Calculated properties

K2AgRhCl6 in P21/c; HSEsol; calculated band-gap energy 2.6 eV
BaSnF4 in P4/nmm; HSE06; calculated band-gap energy 4.6 eV
Li3TlHg2Te4 in I-4m2; HSE06; calculated band-gap energy 1.6 eV
Sr2ScPaO6 in I4/m; r2SCAN; calculated band-gap energy 3.9 eV
LiBaPb2MgF9 in Cm; HSE06; calculated band-gap energy 6.1 eV
Mn2Cr3O10 in P42/mnm; r2SCAN+U; calculated band-gap energy 0.0 eV
Li2S in P4/nmm; HSE06; calculated band-gap energy 4.5 eV
Ba2SrNb2O8 in P21/m; r2SCAN; calculated band-gap energy 5.1 eV
gamma-CsPbI3 in Pnma; HSE06; calculated band-gap energy 3.2 eV
KLaPt2O6 in P312; r2SCAN+rVV10; calculated band-gap energy 1.6 eV
TaPtSi in P21/m; PBE; calculated band-gap energy 0.0 eV
PbSn3Te4 in Pm-3m; HSE06; calculated band-gap energy 0.2 eV